First-principles data

When an H atom (neighbours Ga at 1.64 Å (which has 3 O), Ga at 1.90 Å (3 O); nearest O at 2.71 and 2.73 Å) at an O vacancy holding two H (charge +2; as one H on metal and a hydroxyl; the missing O was bonded to 2 Ga and 1 Zn; nearest metals Ga at 1.7 Å, Ga at 1.9 Å, In at 4.0 Å, Ga at 4.0 Å and Zn at 4.2 Å) in low-density amorphous InGaZnO$_4$ (5.24 g/cm³) is calculated with DFT-r2SCAN (remark: such values missed their lab check, which had only other elements; a learned potential made the glass), the ²H C_Q is 0.078 MHz and the η (EFG) is 0.15.